LiAlSn2P4 [I-4] (at 6 GPa) was studied in HSE06@PBE, where its calculated band gap equals 2.02 eV.
cubic lead titanium oxide [Pm3̄m, #221] was studied in RPBE, where its calculated band gap equals 1.63 eV.